Simulation summary

Within optB88-vdW//rev-vdW-DF2, the reaction CH3CH2I* → CH2CH2I* + H* on Ru(0001) precovered with 1.3 hfac per nm² (1.59 nm² cell, hfac: hexafluoroacetylacetonate) (remark: the same calculation in rev-vdW-DF2 missed its lab check on clean surfaces' barriers; any barrier to entering the layer is left out; a reactant or product has no intact minimum; further bonds break past the saddle) is found to have a transition-state level on the energy profile, with the gas-phase reactant as zero of -1.50 eV.